Calculated properties

[DFT-PBEsol] intermetallic Ir2Co (I4/mmm), (101)-oriented surface, t_film = 10.3 Å: net magnetic moment = 0.47 μB per atom